Simulation summary

anatase TiO2 (I41/amd), ion: O, by: vacancy, directions: 1 / a search for hops corrected in HSE06 (with a learned potential, which alone relaxed some or all structures) / O vacancy migration barrier along the lowest-energy path (HSE06) 0.02 eV